TiIr2Zn (Fm-3m) by r²SCAN => interband imaginary permittivity ε″ at 0.5 eV 22, interband imaginary permittivity ε″ at 0.75 eV 20, interband imaginary permittivity ε″ at 1 eV 28, interband imaginary permittivity ε″ at 1.25 eV 35, interband imaginary permittivity ε″ at 1.5 eV 36, interband imaginary permittivity ε″ at 2 eV 32
Al<sub>3</sub>CZr<sub>5</sub> (No. 193) by r²SCAN => interband imaginary permittivity ε″ at 3 eV 11, interband imaginary permittivity ε″ at 5 eV 7.6
Pt<sub>2</sub>RhSb (No. 65) by r²SCAN => interband imaginary permittivity ε″ at 0.5 eV 37, interband imaginary permittivity ε″ at 0.75 eV 26, interband imaginary permittivity ε″ at 1 eV 25, interband imaginary permittivity ε″ at 1.25 eV 29, interband imaginary permittivity ε″ at 1.5 eV 32, interband imaginary permittivity ε″ at 2 eV 36
Ag<sub>2</sub>HfPd<sub>5</sub> (No. 139) by r²SCAN => interband imaginary permittivity ε″ at 0.5 eV 37, interband imaginary permittivity ε″ at 0.75 eV 45, interband imaginary permittivity ε″ at 1 eV 48, interband imaginary permittivity ε″ at 1.25 eV 37, interband imaginary permittivity ε″ at 1.5 eV 30, interband imaginary permittivity ε″ at 2 eV 27